compound, space group, system, functional, remark, result
Cu15Ge4, "I-43d, No. 220", -, PBEsol, -, calculated band gap Eg 0.00 eV
GSO (gadolinium oxyorthosilicate), -, -, r2SCAN+rVV10, -, volume 12.8 Å³/atom
LaPdSb, "P6_3/mmc, No. 194", (10-11) surface, r2SCAN, -, surface energy σ 0.99 J/m^2
Ba2LuNbO6, Fm-3m, -, r2SCAN, -, ρ_calc 7.19 g/cm^3; energy relative to competing phases -85 meV/atom; cohesion energy 6.60 eV atom⁻¹
Mg4MnPd15, "P4/mmm, No. 123", -, r2SCAN, the magnetic order is undecided, highest magnetic moment on any atom 4.17 Bohr magnetons; saturation magnetic polarisation Js 0.00 T; abs((N_↑ − N_↓)/(N_↑ + N_↓)) at EF 0.00 %; ferromagnetic stabilization energy relative to the lowest competing magnetic order -2 meV per magnetic atom
ZnZrNb2O8, P2, -, "r2SCAN+U, scaled to measurement", -, photoluminescence (PL) emission energy of divalent manganese from r2SCAN with a Hubbard U correction 1.89 eV
Cs2Ge2S5, "C2/c, No. 15", -, r2SCAN+rVV10, -, G 7 GPa; elastic modulus 17 GPa
CaDy2Te4, "P2/m, No. 10", -, r2SCAN+rVV10, -, E_form -1.73 eV atom⁻¹
CsNbN2, "Fd-3m, No. 227", -, r2SCAN, -, bulk modulus B0 104 GPa
platinum digermanide, "Pnnm, No. 58", "(101) surface, sites: 1", "RPA, on RPBE's structures", -, ΔE_O* (RPA) 0.06 eV; RPA adsorption energy of CO -0.60 eV; RPA relative adsorption energy Ead(O) − Ead(CO) 0.66 eV
K2Pb2O3, I213, -, G0W0@r2SCAN (with r2SCAN's spin-orbit coupling added), -, minimum vertical band gap from one-shot GW with spin-orbit coupling 2.34 eV; smallest vertical gap minus band gap by single-shot GW including spin-orbit effects 0.02 eV
ordered Ga0.2Al0.8Sb, "Imm2, No. 44", neutral missing Al atom (VAl), r2SCAN+rVV10, -, vacancy-induced change in total magnetic moment 0.00 Bohr magnetons
NbTe3, Cmcm, (010) surface, RPBE, -, DFT (RPBE) adsorption energy for H* 0.57 eV
ZnSnAsP, I212121, -, G0W0@r2SCAN (with r2SCAN's spin-orbit coupling added), -, minimum vertical band gap from one-shot GW with spin-orbit coupling 1.15 eV; smallest vertical gap minus band gap by single-shot GW including spin-orbit effects 0.00 eV
LaY7O12, "C2/c, No. 15", -, r2SCAN+rVV10, -, volume 15.2 Å³/atom
La6Ir2Pt, "P-31m, No. 162", -, r2SCAN, -, volume 33.9 Å³/atom
Hf2NbC3, "P-3m1, No. 164", -, r2SCAN, -, ρ_calc 11.16 g/cm^3; energy relative to competing phases 12 meV/atom; cohesion energy 7.94 eV atom⁻¹; N(EF) 0.17 per eV per atom
Mn2Ge, "Pnma, No. 62", -, r2SCAN, -, highest magnetic moment on any atom 3.78 Bohr magnetons; saturation magnetic polarisation Js 0.00 T; abs((N_↑ − N_↓)/(N_↑ + N_↓)) at EF 0.00 %; ferromagnetic stabilization energy relative to the lowest competing magnetic order -41 meV per magnetic atom
ordered Mg0.5Zn0.5SnS3O12, "R3, No. 146", -, r2SCANh, -, volume 13.2 Å³/atom
Bi2Ta3S6, P63/mcm, -, r2SCAN+rVV10, -, bulk modulus B0 79 GPa
carbon monoxide, "Pnma, No. 62", -, an optimally tuned hybrid, -, calculated band gap Eg 11.55 eV
Pd7In3, "C2/m, No. 12", -, r2SCAN, -, G 49 GPa; elastic modulus 133 GPa
YIn3S6, "I4_1/amd, No. 141", treated as non-magnetic, r2SCAN+rVV10, -, E_form -1.14 eV atom⁻¹
anti-Ruddlesden-Popper Ba4Bi2O, -, "(100) surface, atoms: as cut", "HSE06, as a correction to r2SCAN+rVV10", -, ionization potential from the HSE06 hybrid functional 3.32 eV; HSE06 electron affinity 2.26 eV
Mg3Mn4Si4, Immm, -, r2SCAN, -, highest magnetic moment on any atom 3.29 Bohr magnetons; saturation magnetic polarisation Js 0.00 T; abs((N_↑ − N_↓)/(N_↑ + N_↓)) at EF 0.00 %; ferromagnetic stabilization energy relative to the lowest competing magnetic order -31 meV per magnetic atom
SrPdCd4, "Pmma, No. 51", (211) surface, r2SCAN, -, E_vac − EF 3.54 eV
AuBi, "P6_3/mmc, No. 194", -, r2SCAN+rVV10, -, net magnetization 0.00 μB per atom
Gd2OS2, "Pnma, No. 62", -, "PBEsol, at the ground state's structure", -, estimated energy separation from the Ce³⁺ 5d state to the conduction band minimum 0.13 eV
PaCo3, "Pm-3m, No. 221", -, r2SCAN, -, highest magnetic moment on any atom 0.80 Bohr magnetons; saturation magnetic polarisation Js 0.32 T; abs((N_↑ − N_↓)/(N_↑ + N_↓)) at EF 76 %
V32N3, "P2/m, No. 10", -, r2SCAN, -, calculated band gap Eg 0.00 eV
Co10AlB3, "Fm-3m, No. 225", (110) surface, r2SCAN, -, surface energy σ 2.53 J/m^2
Ba2SnTe3, "P-3m1, No. 164", -, r2SCAN+rVV10, -, G 20 GPa; elastic modulus 50 GPa